Computed values

* the product complex of the gas-phase protolysis Rh(CH2CHCHCH2)Cp + CH3CH2OH → Rh(CH2CHCHCH2)(CH3CH2O) + CpH, singlet: ωB97X-D3(BJ) Rh–C separation for the bond that undergoes scission in the reaction 2.26 Å, rhodium-carbon bond order from Mayer analysis for the bond that the reaction breaks 0.95, H–O separation for the bond that undergoes scission in the reaction 4.82 Å, hydrogen-oxygen bond order from Mayer analysis for the bond that the reaction breaks 0.00, r(Rh–O) for the bond made in the reaction 1.94 Å, MBO(Rh–O) for the bond formed during the reaction 0.65
* intermediate local minimum on the potential energy surface of the gas-phase protolysis Rh(CH$_2$CHCH$_2$)(CO)$_2$ + PH$_3$ → Rh(PH$_2$)(CO)$_2$ + CH$_3$CHCH$_2$, on the singlet surface, with no reacting bonds present except the existing Rh–C and the new Rh–P: ωB97X-D3(BJ) Rh–C separation for the bond that undergoes scission in the reaction 2.17 Å, rhodium-carbon bond order from Mayer analysis for the bond that the reaction breaks 1.55, H–P separation for the bond that undergoes scission in the reaction 2.60 Å, hydrogen-phosphorus bond order from Mayer analysis for the bond that the reaction breaks 0.07, r(Rh–P) for the bond made in the reaction 2.38 Å, MBO(Rh–P) for the bond formed during the reaction 0.90